Calculations on the Mg13TeS12(10-4) surface in C2/m with r²SCAN yield an E_surf of 0.48 J/m^2.
With GGA-PBEsol, we obtain for the (10-17) surface of Th2GeTe in R-3m an E_surf of 0.99 J/m^2.
Calculations on the (0001) surface of ZnSnP2 in P-3m1 with GGA-PBEsol yield an E_surf of 0.18 J/m^2.
Calculations on the (311) surface of monocalcium gallate (CaGa2O4) in Fd-3m with r²SCAN yield an E_surf of 0.93 J/m^2.
With r²SCAN, we obtain for the (10-17) surface of RbThS2 in R-3m an E_surf of 0.47 J/m^2.
With r²SCAN, we obtain for the (10-17) surface of SrAcS2 in R-3m an E_surf of 0.70 J/m^2.
Calculations on the (101) surface of YBiSc2(BO3)4 in P-1 with r²SCAN yield an E_surf of 0.82 J/m^2.
With GGA-PBEsol, we obtain for the (10-10) surface of ditantalum carbide (Ta2C) in P-3m1 an E_surf of 3.14 J/m^2.
Calculations on the Ru2TaIn(100) surface in Fm-3m with r²SCAN yield an E_surf of 2.68 J/m^2.
With r2SCAN+rVV10, we obtain for the Li3YSb2(0001) surface in P-3m1 an E_surf of 0.61 J/m^2.
With r2SCAN+rVV10, we obtain for the Y3RhC4(001) surface in C2/m an E_surf of 1.30 J/m^2.
With r2SCAN+rVV10, we obtain for the AcTaO4(001) surface in Pnma an E_surf of 0.79 J/m^2.
Calculations on the Bi4Al5Ir3O18(101) surface in P2 with r²SCAN (remark: may be polar) yield an E_surf of 1.16 J/m^2.
Calculations on the (0001) surface of Ta3Ge2C2 in R-3m with r²SCAN yield an E_surf of 0.74 J/m^2.
Calculations on the Ca2Ag3SbO6(100) surface in C2/m with r²SCAN yield an E_surf of 0.80 J/m^2.
With r²SCAN, we obtain for the ordered Ga0.2Al0.8N(310) surface in Cmc2_1 an E_surf of 2.37 J/m^2.